DFT results

r2SCAN meta-GGA predicts that Ca₂Pd₃P₃ (space group Immm, no. 71) has an average interband dielectric loss factor ε″ over the 800–2500 nm band of 22. r2SCAN+rVV10 gives Nb₂PdTe₆ (space group C2/m, no. 12) an average interband dielectric loss factor ε″ over the 800–2500 nm band of 13. r2SCAN meta-GGA predicts that TaRhPt₄ (space group C2/m, no. 12) has an average interband dielectric loss factor ε″ over the 800–2500 nm band of 62. r2SCAN meta-GGA gives V5Zn (space group Cmmm) an average interband dielectric loss factor ε″ over the 800–2500 nm band of 45. r2SCAN meta-GGA gives CrRu₃Si₂ (space group P4/mmm, no. 123) an average interband dielectric loss factor ε″ over the 800–2500 nm band of 20. r2SCAN meta-GGA gives Nb8PdGe2Sb4 (space group I-42m) an average interband dielectric loss factor ε″ over the 800–2500 nm band of 31. r2SCAN meta-GGA predicts that CrUS3 (space group Pnma) has an average interband dielectric loss factor ε″ over the 800–2500 nm band of 7.0. r2SCAN meta-GGA predicts that La2Pt3InSn4 (space group P-4m2) has an average interband dielectric loss factor ε″ over the 800–2500 nm band of 23. r2SCAN meta-GGA predicts that Zr₂TiInN (space group P4/mmm, no. 123) has an average interband dielectric loss factor ε″ over the 800–2500 nm band of 33. r2SCAN meta-GGA gives ScNbCo (space group C2/m, no. 12) an average interband dielectric loss factor ε″ over the 800–2500 nm band of 41. r2SCAN meta-GGA predicts that Ti4Fe5Al (space group P4/mmm) has an average interband dielectric loss factor ε″ over the 800–2500 nm band of 17. r2SCAN meta-GGA predicts that BaPd₃AsP (space group Cmcm, no. 63) has an average interband dielectric loss factor ε″ over the 800–2500 nm band of 19. r2SCAN meta-GGA gives Sc₄CoNi₂Rh (space group R3̄m, no. 166) an average interband dielectric loss factor ε″ over the 800–2500 nm band of 26. r2SCAN+rVV10 gives Ti₃IrS₈ (space group R3̄m, no. 166) an average interband dielectric loss factor ε″ over the 800–2500 nm band of 7.5. r2SCAN meta-GGA predicts that Pt₄Ge₃Si (space group Pm, no. 6) has an average interband dielectric loss factor ε″ over the 800–2500 nm band of 24. r2SCAN+rVV10 predicts that ZrTaTe₄ (space group P3̄m1, no. 164) has an average interband dielectric loss factor ε″ over the 800–2500 nm band of 18.